Calculated properties

When an O atom (bonded to 1 Ga and 3 Zn; 3.22 Å from the defect) at an O vacancy (charge +2; the missing O was bonded to 1 Ga and 3 Zn; nearest metals Zn at 1.8 Å, Ga at 2.0 Å, Zn at 2.8 Å, Zn at 2.8 Å and In at 3.5 Å) in amorphous InGaZnO4 of low density (5.24 g/cm³) is calculated with HSE06 on r2SCAN geometries (remark: such values missed their lab check; a learned potential made the glass; includes a lasting rearrangement of the glass), the ¹⁷O C_Q is 2.48 MHz.